Simulation summary

- aluminum (111) surface, bare before adsorption, with 7.3 × 10¹⁴ H atoms/cm² adsorbed, in-plane supercell area: 0.83 nm2: r²SCAN+rVV10 (remark: a rebuilt layer, which a real surface needn't reach; from a provisional projection) ICOHP_avg before modification (unbroken backbonds to Al neighbors, lifted surface Al coordinated to 4 added H) -2.22 eV, ⟨ICOHP⟩ of intact backbonds to Al after modification (lifted surface Al bound to 4 added H) -0.76 eV